Computed values

With GGA-PBEsol, we obtain for a two-dimensional crystal of Ge₂S₃Se (remark: doubtful) an electron affinity of 5.66 eV.
Calculations on a sheet of Sn6MgZnO8 with WC (remark: doubtful) yield an electron affinity of 2.24 eV.
With r²SCAN, we obtain for a sheet of GeSe (-1% biaxial strain in its plane) (remark: doubtful) an electron affinity of 3.35 eV.
Calculations on a two-dimensional crystal of Zr₂Se₃S with DFT-LDA yield an electron affinity of 5.47 eV.
Calculations on a two-dimensional crystal of In₆TeS₂Se₃ (+2.4% in-plane biaxial strain) with HSE06@PBE (remark: doubtful) yield an electron affinity of 4.52 eV.
With GGA-PBE, we obtain for a two-dimensional crystal of InSbSe₃ (remark: doubtful) an electron affinity of 5.11 eV.
With PBE0@PBE, we obtain for a two-dimensional crystal of Ge₄Te₃S (+0.8% in-plane biaxial strain) an electron affinity of 2.92 eV.
With r²SCAN+rVV10, we obtain for a two-dimensional crystal of WTe₂ (in-plane uniaxial ε = -1.6%, ⊥ shortest lattice translation) an electron affinity of 3.61 eV.
Calculations on a two-dimensional crystal of MoSTe (+1.5% in-plane biaxial strain) with DFT-LDA (remark: doubtful) yield an electron affinity of 3.71 eV.
With rSCAN, we obtain for a sheet of MoSeTe (+1.5% uniaxial strain in its plane, at right angles to a shortest lattice vector) (remark: doubtful) an electron affinity of 4.54 eV.
Calculations on a sheet of W4S3O5 with PBE0@PBE (remark: doubtful) yield an electron affinity of 3.12 eV.
Calculations on a two-dimensional crystal of Mg₂ClBr₃ with GGA-PBEsol yield an electron affinity of 2.14 eV.
With rSCAN, we obtain for a two-dimensional crystal of WSSe (remark: doubtful) an electron affinity of 4.27 eV.
Calculations on a two-dimensional crystal of SnGeBi₄Te₈ (in-plane uniaxial ε = +0.75%, ⊥ shortest lattice translation) with rev-vdW-DF2 yield an electron affinity of 4.42 eV.
Calculations on a two-dimensional crystal of SnPbBi₄Te₈ with PBEsol+D3(BJ) (remark: doubtful) yield an electron affinity of 5.22 eV.
Calculations on a sheet of CrSBr (+2.4% uniaxial strain in its plane, at right angles to a shortest lattice vector, other dimensions held) with MS2 yield an electron affinity of 5.15 eV.